Crystal & Case & Theory & Remark & Result \\
\hline
the reaction CH3N* → CH2N* + H* on Co/Si-terminated CoSi(100) & - & rev-vdW-DF2 & - & C-H distance in the transition state (breaking bond) 1.73 Å; magnitude of the transition state's imaginary frequency (rigid slab) 565 cm-1; net Bader charge on the adsorbate in the transition state -1.24 e; zero-point correction to the forward barrier -0.14 eV \\
CH$_3$N(CH)CH$_2$CN(CH$_3$)CH$_3$* → CH$_3$N(CH)CH$_2$CN(CH$_2$)CH$_3$* + H* on Co(0001) & - & rev-vdW-DF2 & - & C-H distance in the transition state (breaking bond) 1.49 Å; magnitude of the transition state's imaginary frequency (rigid slab) 995 cm-1; net Bader charge on the adsorbate in the transition state -0.91 e; zero-point correction to the forward barrier -0.17 eV \\
the reaction CH3C(CH2)CH3* → CH3C(CH)CH3* + H* on Al/Co-terminated CoAl(110) & - & rev-vdW-DF2 & - & C-H distance in the transition state (breaking bond) 1.71 Å; magnitude of the transition state's imaginary frequency (rigid slab) 695 cm-1; net Bader charge on the adsorbate in the transition state -0.76 e; zero-point correction to the forward barrier -0.13 eV \\
CHCHCHCHCHCH* → CHCHCHCHCHC* + H* on Ni(111) & - & rev-vdW-DF2 & - & C-H distance in the transition state (breaking bond) 1.74 Å; magnitude of the transition state's imaginary frequency (rigid slab) 743 cm-1; net Bader charge on the adsorbate in the transition state -0.88 e; zero-point correction to the forward barrier -0.13 eV \\
the reaction CH2CH* → CH2C* + H* on Mo(110) & - & rev-vdW-DF2 & - & C-H distance in the transition state (breaking bond) 1.75 Å; magnitude of the transition state's imaginary frequency (rigid slab) 861 cm-1; net Bader charge on the adsorbate in the transition state -1.12 e; zero-point correction to the forward barrier -0.13 eV \\
the reaction CH2CH* → C2H2* + H* on Al/Rh-terminated RhAl(110) & - & rev-vdW-DF2 & - & C-H distance in the transition state (breaking bond) 1.61 Å; magnitude of the transition state's imaginary frequency (rigid slab) 741 cm-1; net Bader charge on the adsorbate in the transition state -0.92 e; zero-point correction to the forward barrier -0.13 eV \\
CCHCCHO* → CCHCCO* + H* on Ru(10$\bar{1}$5) & - & rev-vdW-DF2 & - & C-H distance in the transition state (breaking bond) 1.47 Å; magnitude of the transition state's imaginary frequency (rigid slab) 695 cm-1; net Bader charge on the adsorbate in the transition state -1.31 e; zero-point correction to the forward barrier -0.15 eV \\
the reaction CH2CCHCH* + O* → CH2CCHC* + OH* on Ir(111) & - & rev-vdW-DF2 & - & C-H distance in the transition state (breaking bond) 1.41 Å; H-O distance in the transition state (forming bond) 1.24 Å; magnitude of the transition state's imaginary frequency (rigid slab) 1586 cm-1; net Bader charge on the adsorbate in the transition state -1.07 e; zero-point correction to the forward barrier -0.15 eV \\
cleavage of CH$_4$* into CH$_3$* and H* on Rh(111) with 6.0 CH$_3$ per nm² preadsorbed & lateral cell area: 1.01 nm² & rev-vdW-DF2 & the search may have missed a lower arrangement of the layer & C-H distance in the transition state (breaking bond) 1.51 Å; magnitude of the transition state's imaginary frequency (rigid slab) 897 cm-1; net Bader charge on the adsorbate in the transition state -0.05 e; zero-point correction to the forward barrier -0.12 eV \\
CH$_3$NC(CH$_2$)NCH$_3$(ads) → CH$_3$NC(CH$_2$)NCH$_2$(ads) + H(ads) on Si-terminated NiSi$_2$(111) & - & rev-vdW-DF2 & the barrier may be too low, as DFT didn't follow the whole path & C-H distance in the transition state (breaking bond) 1.94 Å; magnitude of the transition state's imaginary frequency (rigid slab) 238 cm-1; net Bader charge on the adsorbate in the transition state -1.57 e; zero-point correction to the forward barrier -0.15 eV \\
CH$_3$CHCHC* → CH$_2$CHCHC* + H* on N/Ti-terminated TiN(100) & - & rev-vdW-DF2 & - & C-H distance in the transition state (breaking bond) 1.51 Å; magnitude of the transition state's imaginary frequency (rigid slab) 1192 cm-1; net Bader charge on the adsorbate in the transition state -0.24 e; zero-point correction to the forward barrier -0.10 eV \\
the reaction CH3CH2CH2CH3* → CH3CH2CH2CH2* + H* on W(110) & - & rev-vdW-DF2 & - & C-H distance in the transition state (breaking bond) 1.54 Å; magnitude of the transition state's imaginary frequency (rigid slab) 1082 cm-1; net Bader charge on the adsorbate in the transition state -0.37 e; zero-point correction to the forward barrier -0.16 eV \\
reaction Ni(tmeda)Cl2* → Ni(CH3N(CH2)CH2CH2N(CH3)CH3)Cl2* + H* on Ni/Si-terminated NiSi(111) & tmeda: tetramethylethylenediamine & rev-vdW-DF2 & it probably has a faster way to split & C-H distance in the transition state (breaking bond) 1.63 Å; magnitude of the transition state's imaginary frequency (rigid slab) 1008 cm-1; net Bader charge on the adsorbate in the transition state -0.86 e; zero-point correction to the forward barrier -0.17 eV \\
H-loss step CH$_3$CH$_2$CH$_2$C* → CH$_3$CH$_2$CHC* + H* on the ScSi(010) slab (Sc/Si-terminated, bulk cell edges c < a < b) & - & rev-vdW-DF2 & the program warned about an electronic state & C-H distance in the transition state (breaking bond) 1.90 Å; magnitude of the transition state's imaginary frequency (rigid slab) 574 cm-1; net Bader charge on the adsorbate in the transition state -1.88 e; zero-point correction to the forward barrier -0.17 eV \\
CH$_3$CH$_2$CH* → CH$_3$CH$_2$C* + H* on Pt(111) & - & rev-vdW-DF2 & the saddle has no imaginary mode on a rigid slab; the saddle is mainly another motion than the bond's breaking & C-H distance in the transition state (breaking bond) 1.19 Å; net Bader charge on the adsorbate in the transition state -0.01 e; zero-point correction to the forward barrier -0.05 eV \\
CH$_2$CCCHCHCH* → CH$_2$CCCHCHC* + H* on Al/Ir-terminated IrAl(110) & - & rev-vdW-DF2 & - & C-H distance in the transition state (breaking bond) 1.34 Å; magnitude of the transition state's imaginary frequency (rigid slab) 39 cm-1; net Bader charge on the adsorbate in the transition state -1.15 e; zero-point correction to the forward barrier -0.12 eV \\
HCHO* → HCO* + H* on Cu(111) & - & rev-vdW-DF2 & - & C-H distance in the transition state (breaking bond) 1.57 Å; magnitude of the transition state's imaginary frequency (rigid slab) 913 cm-1; net Bader charge on the adsorbate in the transition state -0.43 e; zero-point correction to the forward barrier -0.17 eV \\
the reaction CH3CC* → CH2CC* + H* on Al-terminated θ-CuAl2(001) & - & rev-vdW-DF2 & - & C-H distance in the transition state (breaking bond) 1.60 Å; magnitude of the transition state's imaginary frequency (rigid slab) 827 cm-1; net Bader charge on the adsorbate in the transition state -1.96 e; zero-point correction to the forward barrier -0.19 eV \\
CHC(a) → C2(a) + H(a) on the (110) face of CsCl-prototype RuSi terminated by both Ru and Si & - & rev-vdW-DF2 & the surface itself rearranges & C-H distance in the transition state (breaking bond) 1.50 Å; magnitude of the transition state's imaginary frequency (rigid slab) 878 cm-1; net Bader charge on the adsorbate in the transition state -1.82 e; zero-point correction to the forward barrier -0.13 eV \\
CH$_3$CH(CH$_2$)CH$_3$* → CH$_3$C(CH$_2$)CH$_3$* + H* on Al/Sc-terminated Al$_3$Sc(111) & - & rev-vdW-DF2 & - & C-H distance in the transition state (breaking bond) 1.53 Å; magnitude of the transition state's imaginary frequency (rigid slab) 776 cm-1; net Bader charge on the adsorbate in the transition state -0.70 e; zero-point correction to the forward barrier -0.16 eV \\
H loss from CH$_3$CCH* to give CH$_3$CC* and H* on the Si-terminated (10$\bar{1}$1) facet of hexagonal-phase MoSi$_2$ & - & rev-vdW-DF2 & a much lower path may exist & C-H distance in the transition state (breaking bond) 1.63 Å; magnitude of the transition state's imaginary frequency (rigid slab) 814 cm-1; net Bader charge on the adsorbate in the transition state -1.96 e; zero-point correction to the forward barrier -0.18 eV \\